{"compound": "Li single atom on pristine 1T-phase HfSe2 monolayer, free-standing", "method": "RPBE on r2SCAN+rVV10 geometries", "remark": "the same calculation in r2SCAN+rVV10 missed its lab check; may not be converged", "transition-state energy for penetration relative to the free atom [eV]": 0.49}